Simulation summary

When a C atom (bonded to 3 H and C; one of 2 alike) of intact adsorbed iPrOH on hydroxylated monoclinic HfO2(-111), with 2.3 terminal OH and 2.3 bridging OH per nm² (coverage 0.76 per nm²) is calculated with PBEsol ΔSCF on r2SCAN+rVV10 geometries (remark: not checked against measurements), the core-level C 1s binding-energy shift (relative to C bonded to 3 H and C in gaseous iPrOH, a mean over 2 such atoms) is -0.51 eV.

When a C atom (in C4H13N2OSi; bonded to 3 H and N; one of 4 alike) of the adsorbed product of the step O-SiH(NMe2)2* + H2O2 → O-Si(NMe2)2(OH)* + H2O (earlier: SiH(NMe2)3 binds at O-H and loses NMe2 as HNMe2) on SiO2(101) (α-cristobalite, single SiOH: 4.9 nm⁻²) (adsorption density 0.61 nm⁻²) is calculated with r2SCAN ΔSCF on r2SCAN+rVV10 geometries (remark: not checked against measurements; the product may have lower forms), the core-level C 1s binding-energy shift (relative to C bonded to 3 H and N in gaseous SiH(NMe2)3) is 0.22 eV, the initial-state part of the C 1s shift (relative to C bonded to 3 H and N in gaseous SiH(NMe2)3) is 0.71 eV and the final-state (screening) part of the C 1s shift (relative to C bonded to 3 H and N in gaseous SiH(NMe2)3) is -0.49 eV.

We ran RPBE ΔSCF on r2SCAN+rVV10 geometries on a C atom (bonded to 2 H, N and C; one of 4 alike) of intact adsorbed Zr(NEtMe)4 on clean Mo(110) (adsorption density 0.65 nm⁻²) (remark: not checked against measurements) and found that its core-level C 1s binding-energy shift (relative to C bonded to 2 H, N and C in gaseous Zr(NEtMe)4, after adding the adsorbate-free surface's work function) is -0.69 eV.

We ran HSE06 ΔSCF on r2SCAN+rVV10 geometries on a C atom (in C6H14O3V; bonded to H, O and 2 C; one of 2 alike) of the adsorbed product of the step N-H* + VO(OiPr)3 → N-VO(OiPr)2* + iPrOH on NH2- and NH-covered beta-phase Si3N4(0001) (6.0 and 6.0 per nm², respectively) (adsorption density 0.67 nm⁻²) (remark: not checked against measurements; the product may have lower forms) and found that its core-level C 1s binding-energy shift (relative to C bonded to H, O and 2 C in gaseous VO(OiPr)3) is -1.24 eV.

We ran r2SCAN ΔSCF on r2SCAN+rVV10 geometries on a C atom (in a molecule with no bond to the surface; bonded to 3 C and Ru; one of 3 alike) of intact adsorbed (2,4-dimethylpentadienyl)(ethylcyclopentadienyl)ruthenium on amorphous Al2O3 surface at a coverage of 7.2 OH per nm² (adsorption density 0.90 nm⁻²) (remark: not checked against measurements; one small patch, and a learned potential made the glass; the surface is metastable, as it has a lower form) and found that its core-level C 1s binding-energy shift (relative to C bonded to 3 C and Ru in gaseous Ru(EtCp)(dmpd), a mean over 3 such atoms) is -0.30 eV, its initial-state part of the C 1s shift (relative to C bonded to 3 C and Ru in gaseous Ru(EtCp)(dmpd), a mean over 3 such atoms) is 0.41 eV and its final-state (screening) part of the C 1s shift (relative to C bonded to 3 C and Ru in gaseous Ru(EtCp)(dmpd), a mean over 3 such atoms) is -0.71 eV.